First-principles data

1. diamond-cubic Ge (space group Fd-3m), Pb on Ge's site, neutral: HSE06 (partly with r2SCAN force constants) + T-matrix and Boltzmann transport (remark: the same calculation in r2SCAN missed its lab check) defect concentration nd that lowers κL by 10% at room temperature 7.1e+18 cm^-3, defect concentration nd that lowers κL by 50% at room temperature 1.7e+20 cm^-3
2. β-Ga2O3 (space group C2/m), N at the O position (N_{O}), threefold (two tetrahedral Ga neighbors) O site, neutral, 1 unpaired electron, averaged over directions: PBEsol (partly with r2SCAN force constants) + T-matrix and Boltzmann transport (remark: the same calculation in r2SCAN missed its lab check; leaves out scattering by the defect's spin or reorientation) defect concentration nd that lowers κL by 10% at room temperature 4.9e+20 cm^-3